| crystal | space group | case | functional | remark | result |
|---|---|---|---|---|---|
| NiSi2 | Fm-3m, cubic | one O atom captured by the Si monovacancy | PBEsol on rescaled r2SCAN geometries | not checked against measurements | log₁₀(N_vac/N_host) for a trapped O fraction of 0.5 at T = 100 °C -6.0; log₁₀(N_vac/N_host) for a trapped O fraction of 0.5 at T = 400 °C -3.6; log₁₀(N_vac/N_host) for a trapped O fraction of 0.5 at T = 800 °C -2.4 |
| RuSi | Pm-3m | interstitial Fe | PBEsol on r2SCAN geometries | not checked against measurements | solution energy of Fe relative to bulk Fe 5.68 eV |
| monoclinic ZrO2 | P21/c | F on O's site next to Y on Zr's site, charge -1, spin 1/2, on the O site with 3 Zr at a mean 2.09 Å, about C1 symmetry, nucleus: Zr with 6 O at 2.09 to 2.30 Å and 1 F at 2.18 Å, with the most spin | r2SCAN on HSE06 geometries | - | integrated spin magnetization in the atom's Voronoi volume 0.296 electrons |
| Si0.5Ge0.5(100), with OH on each dimer's Si and H on its Ge, on alternate sides of the row | - | F atom (in C4F6; bonded to C; F-C 1.31 Å; one of 3 alike) of reacted hexafluorobutadiene (inserted into a surface Ge-Si bond), coverage 0.82 per nm² | r2SCAN on r2SCAN+rVV10 geometries | one random arrangement of the alloy; other products may be lower | Bader charge on F in the ground state -0.65 e; initial-state F 1s CLS range over like atoms (max − min) 0.47 eV |
| α-cristobalite SiO2(101) slab with 4.9 single Si–OH groups per square nanometer of surface | - | reaction O-H* + SiI4 → O-SiI3* + HI (first ligand exchange), 1.63 nm² cell | transition-state theory on HSE06-D3(BJ)//r2SCAN+rVV10 with a ωB97M-V cluster correction | r2SCAN+rVV10 missed its lab check on barriers | lg(k/s⁻¹) for passage over the barrier from the adsorbed state at 300 °C 2.2; lg(k/s⁻¹) for passage over the barrier from the adsorbed state at 400 °C 3.7 |
| GaSb | F-43m, cubic | Ga vacancy at the Ga-core 30° Shockley partial, Burgers vector 1/6⟨112⟩, line along ⟨110⟩, glide plane (111), core structure: glide set, with its core atoms paired along the line, one defect per 17.3 Å of line | HSE06 on r2SCAN geometries | the same calculation in r2SCAN missed its lab check in Si; includes the potential of a charged line, which depends on the cell; an electronic state is unsure | defect–dislocation binding energy at E_F = E_V + 0.1 eV, positive for attraction 1.45 eV; defect–dislocation binding energy at E_F = E_V + 0.69 eV, positive for attraction 0.50 eV |
| AuAl | P21/m, monoclinic | rearranged defect that started as N on the Au site, begun on the 2e Au site whose nearest neighbor is Al at 2.59 Å, cell with β = 92° | RPBE + defect scattering theory | not checked against measurements; a host atom left its site as it relaxed | orientationally averaged specific residual resistivity (dilute limit) 26.7 μΩ cm per at.% |
| one Ga adatom on O/TiN(111) (θ_O = 1 ML, O on the sites of the next N layer) | - | - | r2SCAN+rVV10 | this method missed its lab check on metal adatoms; an idealized termination | adatom adsorption energy E_ads (gas-phase atom as zero, negative if bound) -2.712 eV |
| the reaction SiHF3* → SiF3* + H* on Si-terminated HfSi(210) (axes b < c < a) | - | - | harmonic transition-state theory on optB88-vdW//rev-vdW-DF2 | the same calculation in rev-vdW-DF2 missed its lab check on barriers | log10(k_1/s⁻¹), forward step, T = 200 °C 12.4; log10(k_1/s⁻¹), forward step, T = 300 °C 12.6; log10(k_1/s⁻¹), forward step, T = 400 °C 12.7; log10 of the reverse rate constant in s⁻¹ at 300 °C, per site at unit coverages 11.3; log10 γ at 300 °C, γ = reaction probability per gas-surface collision 0.0 |
| amorphous Si3N4 with 4.3 NH2 and 4.3 NH per nm² | - | band of the scissor of NH2 bonded to Si (2 modes per cell) at the reacting site after the step N-H* + Hf(NMe2)4 → N-Hf(NMe2)3* + HNMe2, 1.2 nm² cell | DFT (PBEsol) | not checked against measurements; one small patch, and a learned potential made the glass; the product may have lower forms | infrared intensity per cell for polarization perpendicular to the surface 16 km/mol |
| w-AlN | - | substitutional Pt on the Al site, charge +1, spin 1, about C3v symmetry, nucleus: N with 3 Al at 1.88 to 1.91 Å and 1 Pt at 2.05 Å, 2.05 Å from the atom with the most spin, mean of 3 alike | PBEsol on HSE06 geometries | - | isotropic ¹⁴N hfcc 6.21 MHz; ¹⁴N dipolar HFCC A_dip (A∥ = A_iso + 2A_dip) 4.04 MHz; ¹⁴N nuclear quadrupole coupling constant 2.89 MHz; integrated spin magnetization in the atom's Voronoi volume 0.274 electrons |
| Ta2C | P-3m1, trigonal | Sb diffusion via vacancies, on Ta's site, paired with a vacancy of Ta | r2SCAN meta-GGA | - | magnetic moment of Sb in the lowest-energy state 0 μ_B; relaxation volume in the lowest-energy state 1.7 Å^3; shortest Sb-Ta distance in the lowest-energy state 2.74 Å; shortest Sb-C distance in the lowest-energy state 3.00 Å |